Calculations on Cd<sub>2</sub>Hg<sub>2</sub>SeTe<sub>3</sub> (R3m) with DFT (r2SCAN) yield an energy of formation of -0.39 eV per atom.

Calculations on SnSi5GeC5 (Cm) with PET-OMat-S (machine-learned potential) yield an energy of formation of 0.19 eV per atom.

With DFT (r2SCAN), we obtain for YAlO3 (R-3c) (remark: doubtful: it includes the strain energy of another functional's geometry) an energy of formation of -3.62 eV per atom. Measurements on YAlO3 (perovskite, Pnma) find a formation enthalpy of -1813.4 kJ/mol (298 K).

Calculations on Ta<sub>3</sub>Ge<sub>4</sub>Si<sub>2</sub> (C222) with DFT (PBE) (remark: doubtful: it includes the strain energy of another functional's geometry) yield an energy of formation of -0.26 eV per atom.